Calculated properties

r²SCAN run on Cu substituted for Al at the (211) twin boundary of θ-phase CuAl2, substituting on the most open Al site, one antisite atom per 0.74 nm² (remark: not checked against measurements) finished: impurity segregation energy with respect to a substitutional lattice site in bulk CuAl2 (negative if bound) = -0.19 eV